DFT results

trigonal Pt3Li2 (P-3m1, No. 164); HSE (remark: without LO-TO splitting); top zone-centre optical mode: 473 cm-1
ZnInGaTe4 (I-4); PET-OMAD-S (machine-learned potential) (remark: without LO-TO splitting); top zone-centre optical mode: 215 cm-1
tetragonal platinous oxide (PtO) (P42/mmc, No. 131); PET-OMAD-S (machine-learned potential) (remark: without LO-TO splitting); top zone-centre optical mode: 632 cm-1; vs observed: highest zone-centre phonon = 657 cm⁻¹ (B1g, highest of Raman-active modes only, Raman scattering)
orthorhombic calcium trisulfide (CaS3) (Aea2, No. 41), biaxially strained by -2.25% in the (001) plane; r2SCAN+D3(BJ)-ATM (remark: without LO-TO splitting); top zone-centre optical mode: 497 cm-1
tetragonal lanthanum oxyselenide (La2O2Se) (I4/mmm, No. 139), biaxially strained by +1% in the (001) plane; r²SCAN (remark: without LO-TO splitting); top zone-centre optical mode: 435 cm-1
SnSc4Te7 (P-3m1); rVV10 (remark: without LO-TO splitting); top zone-centre optical mode: 232 cm-1
AgIn4AlSe8 (P-42m); GGA-PBEsol (remark: without LO-TO splitting); top zone-centre optical mode: 355 cm-1
rhombohedral RbCd2BO3Br2 (R32, No. 155); r²SCAN (remark: without LO-TO splitting); top zone-centre optical mode: 1238 cm-1
orthorhombic InGa3Al2N6 (C222, No. 21); r²SCAN (remark: without LO-TO splitting); top zone-centre optical mode: 728 cm-1
Al5P2As2Sb (R3m); PET-OMat-S (machine-learned potential) (remark: without LO-TO splitting); top zone-centre optical mode: 431 cm-1
TiAgZn2 (Fm-3m), on the lattice of ZrAgZn2; PBEsol+SOC (remark: without LO-TO splitting); top zone-centre optical mode: 204 cm-1
tetragonal HfTi2Zn3 (P4/mmm, No. 123); PET-OMat-S (machine-learned potential) (remark: without LO-TO splitting); top zone-centre optical mode: 240 cm-1
hexagonal YNi3Cu2 (P6/mmm, No. 191); HSE12s+SOC (remark: without LO-TO splitting); top zone-centre optical mode: 295 cm-1
hexagonal MoNiSn (P63/mmc, No. 194); GGA-PBEsol (remark: without LO-TO splitting); top zone-centre optical mode: 240 cm-1
tetragonal TaTi2W3 (P4/mmm, No. 123); GGA-PBEsol (remark: without LO-TO splitting); top zone-centre optical mode: 263 cm-1
hexagonal MnNi5 (P-6m2, No. 187); r²SCAN (remark: without LO-TO splitting); top zone-centre optical mode: 296 cm-1